Calculated properties

Task: estimate the ωB97M-V/C-PCM//B3LYP-D4 result for the Si–Si bond-breaking reaction between HF2⁻ and SiF3-Si(SiH3)(GeH3)2, a cluster model for SiGe, in water (3 additional explicit H₂O, etchant at 1 mol L⁻¹, associative reaction path) (remark: this method missed its lab check).
Answer: free energy of the pre-reaction complex with respect to the isolated reactants at 25 °C 22.5 kJ/mol, free energy of the Si–F bond-forming transition state TS1 relative to the isolated reactants at 25 °C 22.1 kJ/mol, relative free energy ΔG of the adduct IM1 at 25 °C (separated reactants taken as zero) -12.2 kJ/mol, ΔG‡ of TS2 (Si–F bond making with H transfer, 25 °C) measured from the separated reactants 5.7 kJ/mol, second-intermediate free energy referenced to the free reactants (adduct, 25 °C) -5.3 kJ/mol and Gibbs energy at 25 °C of the third reaction intermediate (bond broken, new group bonded to the center) minus that of the separated reactants -2.6 kJ/mol

Q: What does ωB97M-V/SMD//B3LYP-D4 give for OH⁻ attack on SiH(GeH3)(OH)–H (molecular model of SiGe) in water with rupture of the Si–H bond (3 additional explicit H₂O, etchant at 1 mol L⁻¹, associative reaction path) (remark: this method missed its lab check)?
A: The free energy of the pre-reaction complex with respect to the isolated reactants at 25 °C is -13.8 kJ/mol, the free energy of the Si–O bond-forming transition state TS1 relative to the isolated reactants at 25 °C is 42.2 kJ/mol, the relative free energy ΔG of the adduct IM1 at 25 °C (separated reactants taken as zero) is 1.7 kJ/mol, the free energy of the second transition state (Si–H bond breaking) relative to the isolated reactants at 25 °C is 41.3 kJ/mol, the G_rel of intermediate 2 after bond scission and attachment of a new group to the center (25 °C, reference: separated reactants) is 15.4 kJ/mol and the Gibbs free energy of TS3 (H transfer) relative to the separated reactants at 25 °C is 20.7 kJ/mol.

Q: What does LC-ωPBE-D3(BJ)/SMD//B3LYP-D4 give for the oxidation of the Si–H bond in the silicon cluster model Si(SiH3)3–H by HO2⁻ in aqueous solution (4 additional explicit water molecules, 1 M etchant, stepwise oxidation) (remark: this method missed its lab check)?
A: The free energy of the pre-reaction complex with respect to the isolated reactants at 25 °C is 31.8 kJ/mol, the free energy of the Si–O bond-forming transition state TS1 relative to the isolated reactants at 25 °C is 43.7 kJ/mol, the ΔG(separated reactants → intermediate adduct) at 25 °C is 34.2 kJ/mol, the relative Gibbs energy of TS2 at 25 °C (forming H–O, breaking Si–H and O–O, separated reactants = 0) is 122.8 kJ/mol and the Gibbs free energy change from the separated reactants to the product complex at 25 °C is -402.7 kJ/mol.

Q: What does PBE0-D3(BJ)/SMD//B3LYP-D4 give for the aqueous cleavage of the Si-O bond of Si(OH)2-O in the ring Si(OH)2O(SiH2O)4 (a cluster model of SiO2) by HF with HCl (3 additional explicit water molecules, 1 M preassociated etchant, associative pathway) (remark: this method missed its lab check)?
A: The free energy of the pre-reaction complex with respect to the isolated reactants at 25 °C is 12.4 kJ/mol, the relative Gibbs energy of TS1 (Si-F bond forming and H transfer, 25 °C, separated reactants taken as zero) is 62.3 kJ/mol, the relative free energy ΔG of the adduct IM1 at 25 °C (separated reactants taken as zero) is 44.0 kJ/mol, the second-intermediate free energy referenced to the free reactants (adduct, 25 °C) is 41.1 kJ/mol, the free energy at 25 °C of the third activated complex (cleavage of the Si-O bond) with the separated reactants taken as zero is 45.8 kJ/mol and the Gibbs free energy change from the separated reactants to the product complex at 25 °C is 2.2 kJ/mol.

Task: estimate the ωB97M-V/C-PCM//B3LYP-D4 result for Zn–Te bond cleavage in Zn(OH)(H2O)2-TeH (a cluster model of ZnTe) by H3PO4 in aqueous solution (explicit solvation by 3 further H2O, 1 mol dm⁻³ etchant, mechanism in which the metal first coordinates the new ligand) (remark: this method missed its lab check; includes the metal's uptake of water; the metal may hold too few waters).
Answer: free energy of the pre-reaction complex with respect to the isolated reactants at 25 °C -47.8 kJ/mol, free energy of the Zn–O bond-forming transition state TS1 relative to the isolated reactants at 25 °C -27.0 kJ/mol, relative free energy of the pre-cleavage intermediate carrying a new non-aqua ligand on the metal (25 °C, sum of isolated reactants set to zero) -62.0 kJ/mol, free energy of the second transition state (Zn–Te bond breaking) relative to the isolated reactants at 25 °C -10.9 kJ/mol and Gibbs free energy change from the separated reactants to the product complex at 25 °C -35.3 kJ/mol

Q: What does r²SCAN-D4/SMD//B3LYP-D4 give for the aqueous cleavage of the Ge-S bond of Ge(OH)3-SGeH3 (a cluster model of sulfur-passivated germanium) by H3PO4 (3 further explicit waters, etchant at 1 mol/L, associative path) (remark: this method missed its lab check)?
A: The free energy of the pre-reaction complex with respect to the isolated reactants at 25 °C is 13.6 kJ/mol.

Q: What does LC-ωPBE-D3(BJ)/SMD//B3LYP-D4 give for In–P bond cleavage in In(OH)2(H2O)-PH2 (a cluster model of InP) by HF in aqueous solution (explicit solvation by 2 further H2O, 1 mol dm⁻³ etchant, mechanism in which the metal first coordinates the new ligand) (remark: this method missed its lab check; includes the metal's uptake of water; the metal may hold too few waters)?
A: The free energy of the pre-reaction complex with respect to the isolated reactants at 25 °C is -14.0 kJ/mol, the Gibbs energy at 25 °C of the hydrogen-transfer transition state TS1 with respect to the infinitely separated reactants is 51.5 kJ/mol, the G_rel(INT1), separated-reactant reference, intact bond and no new group other than water on the metal, 25 °C is 15.2 kJ/mol, the Gibbs energy of the second transition state relative to the separated reactants, In–F forms and In–O breaks, 25 °C is 41.7 kJ/mol, the ΔG(separated reactants → Int2) at 25 °C, with the bond still intact and a new ligand other than water on the metal is 1.3 kJ/mol and the free energy at 25 °C of the third activated complex (cleavage of the In-P bond) with the separated reactants taken as zero is 9.8 kJ/mol.

Task: estimate the ωB97M-V/C-PCM//B3LYP-D4 result for the aqueous cleavage of the Si-O bond of Si(CF3)(OH)2-OSiH3 (a cluster model of a low-k film or a silane's monolayer) by HF (3 further explicit waters, etchant at 1 mol/L, associative path) (remark: this method missed its lab check).
Answer: free energy of the pre-reaction complex with respect to the isolated reactants at 25 °C 19.1 kJ/mol, Gibbs free energy of the first transition state (Si-F bond formation and 2 H transfers) relative to the separated reactants at 25 °C 38.5 kJ/mol, relative free energy ΔG of the adduct IM1 at 25 °C (separated reactants taken as zero) 22.0 kJ/mol, second-intermediate free energy referenced to the free reactants (adduct, 25 °C) 28.6 kJ/mol and Gibbs free energy change from the separated reactants to the product complex at 25 °C 18.8 kJ/mol

Q: What does LC-ωPBE-D3(BJ)/SMD//B3LYP-D4 give for the aqueous cleavage of the Si-O bond of Si(OH)3-OAs(OH)2 (a cluster model of arsenic-doped oxide) by H2PO4⁻ (3 further explicit waters, etchant at 1 mol/L, associative path) (remark: this method missed its lab check)?
A: The free energy of the pre-reaction complex with respect to the isolated reactants at 25 °C is -0.3 kJ/mol, the free energy of the Si–O bond-forming transition state TS1 relative to the isolated reactants at 25 °C is 42.8 kJ/mol, the ΔG(separated reactants → intermediate adduct) at 25 °C is 29.7 kJ/mol, the Gibbs free energy of TS2 (Si–O bond cleavage with H transfer) relative to the separated reactants at 25 °C is 51.7 kJ/mol and the Gibbs free energy change from the separated reactants to the product complex at 25 °C is -2.1 kJ/mol.

Task: estimate the r²SCAN-D4/SMD//B3LYP-D4 result for the cleavage of the W–O bond by aqueous F⁻ in the WO2(OH)-OWO2OH cluster model of WO3 (explicit solvation by 6 further H2O, 1 mol dm⁻³ etchant, mechanism in which the metal first coordinates the new ligand) (remark: this method missed its lab check; includes the metal's uptake of water; the metal may hold too few waters; forms with a further bridge, which can be much lower, were left out).
Answer: free energy of the pre-reaction complex with respect to the isolated reactants at 25 °C -86.8 kJ/mol, free energy of the W–F bond-forming transition state TS1 relative to the isolated reactants at 25 °C -63.6 kJ/mol, relative free energy of the pre-cleavage intermediate carrying a new non-aqua ligand on the metal (25 °C, sum of isolated reactants set to zero) -108.4 kJ/mol, free energy of the second transition state (W–O bond breaking) relative to the isolated reactants at 25 °C -64.9 kJ/mol and Gibbs free energy change from the separated reactants to the product complex at 25 °C -84.4 kJ/mol

Task: estimate the ωB97M-V/C-PCM//B3LYP-D4 result for the hydrolytic cleavage of the Si-O bond in aqueous Si(CH3)F2-OSiH3 (a cluster representing a low-k OSG dielectric) (extra explicit H2O: 3, medium: pure water, mechanism: associative) (remark: this method missed its lab check).
Answer: free energy of the pre-reaction complex with respect to the isolated reactants at 25 °C 26.6 kJ/mol, free energy of the Si–O bond-forming transition state TS1 relative to the isolated reactants at 25 °C 48.3 kJ/mol, ΔG(separated reactants → intermediate adduct) at 25 °C 46.7 kJ/mol, free energy at 25 °C of the transition state TS2 for Si–O cleavage with 3-fold H transfer relative to the reactants at infinite separation 84.9 kJ/mol and Gibbs free energy change from the separated reactants to the product complex at 25 °C 32.0 kJ/mol

Task: estimate the ωB97M-V/C-PCM//B3LYP-D4 result for the aqueous cleavage of the Hf-O bond of Hf(OH)3-OHf(OH)3 (a cluster model of HfO2) by water (1 further explicit water, in pure water, hydrolysis) (remark: this method missed its lab check; includes the metal's uptake of water; the metal may hold too few waters; forms with a further bridge, which can be much lower, were left out).
Answer: free energy of the pre-reaction complex with respect to the isolated reactants at 25 °C -67.4 kJ/mol, Gibbs energy of the activated complex for hafnium–oxygen bond rupture minus that of the isolated reactants at 25 °C -5.2 kJ/mol and Gibbs free energy change from the separated reactants to the product complex at 25 °C -0.3 kJ/mol